Computed values

formula, functional, remark, result
ZrN on amorphous HfO2, DFT (r2SCAN), a learned potential made the glass; this method failed a lab check: effective work function on HfO₂, metal gate effective work function 3.44 eV
MoW on top of amorphous SiO2, DFT (r2SCAN), a learned potential made the glass, metal gate effective work function 4.08 eV; Φm of the separated electrode 4.04 eV; unrelaxed work of adhesion 1.97 J m⁻²